Calculated properties

* LaCuZn (space group Pmma): r²SCAN unscreened plasma energy of free electrons 4.16 eV, least unscreened plasma energy over polarisations 3.83 eV, lowest plasmon 11.94 eV, plasmonic quality −ε1/ε2 at 633 nm 1.1, sunlight absorbed by an opaque piece 31 %, daylight through a 10 nm film 38 %
* AuMgCa₄ (space group C2/c): r²SCAN unscreened plasma energy of free electrons 3.25 eV, least unscreened plasma energy over polarisations 3.02 eV, lowest plasmon 4.39 eV, width of clear window above plasmon 0.00 eV, plasmonic quality −ε1/ε2 at 633 nm 1.8, sunlight absorbed by an opaque piece 24 %
* Al₂Mg₂Y (space group I4/mmm): r²SCAN unscreened plasma energy of free electrons 4.42 eV, lowest plasmon 12.71 eV, plasmonic quality −ε1/ε2 at 633 nm 0.42, sunlight absorbed by an opaque piece 39 %, daylight through a 10 nm film 26 %, width of hyperbolic range 0.00 eV
* Ni₃La (space group R3̄m): r²SCAN unscreened plasma energy of free electrons 2.35 eV, least unscreened plasma energy over polarisations 2.17 eV, lowest plasmon 11.18 eV, plasmonic quality −ε1/ε2 at 633 nm 0.08, sunlight absorbed by an opaque piece 39 %, daylight through a 10 nm film 19 %
* GaInScCa (space group P4mm): r²SCAN unscreened plasma energy of free electrons 4.56 eV, least unscreened plasma energy over polarisations 4.45 eV, lowest plasmon 12.49 eV, sunlight absorbed by an opaque piece 42 %, daylight through a 10 nm film 20 %, width of hyperbolic range 0.00 eV
* Al₃CuCa (space group Pnma): r²SCAN unscreened plasma energy of free electrons 4.16 eV, least unscreened plasma energy over polarisations 2.18 eV, lowest plasmon 13.98 eV, sunlight absorbed by an opaque piece 37 %, daylight through a 10 nm film 13 %, width of hyperbolic range 0.00 eV
* Co3GaN (space group Pm-3m): r²SCAN unscreened plasma energy of free electrons 3.09 eV, lowest plasmon 16.38 eV, sunlight absorbed by an opaque piece 51 %, daylight through a 10 nm film 29 %, mean interband ε2 from 800 to 2500 nm 20
* Sn₄Sr (space group Cmcm): r²SCAN unscreened plasma energy of free electrons 5.47 eV, least unscreened plasma energy over polarisations 4.85 eV, lowest plasmon 13.34 eV, plasmonic quality −ε1/ε2 at 633 nm 1.1, sunlight absorbed by an opaque piece 23 %, daylight through a 10 nm film 21 %
* NiWP₂ (space group P6₃/mmc): r²SCAN unscreened plasma energy of free electrons 3.49 eV, least unscreened plasma energy over polarisations 3.41 eV, lowest plasmon 22.41 eV, sunlight absorbed by an opaque piece 50 %, daylight through a 10 nm film 25 %, width of hyperbolic range 0.00 eV
* La₂GeN (space group Cmcm): r²SCAN unscreened plasma energy of free electrons 2.19 eV, least unscreened plasma energy over polarisations 1.40 eV, lowest plasmon 11.53 eV, sunlight absorbed by an opaque piece 58 %, daylight through a 10 nm film 40 %, width of hyperbolic range 0.00 eV
* Sn₄Zn₃CuBa₂ (space group P4̄m2): r²SCAN unscreened plasma energy of free electrons 3.81 eV, least unscreened plasma energy over polarisations 2.93 eV, lowest plasmon 11.45 eV, sunlight absorbed by an opaque piece 42 %, daylight through a 10 nm film 22 %, width of hyperbolic range 0.08 eV
* Y3RhIn2Al3 (space group P-62m): r²SCAN unscreened plasma energy of free electrons 3.10 eV, least unscreened plasma energy over polarisations 2.90 eV, lowest plasmon 13.57 eV, sunlight absorbed by an opaque piece 48 %, daylight through a 10 nm film 27 %, width of hyperbolic range 0.00 eV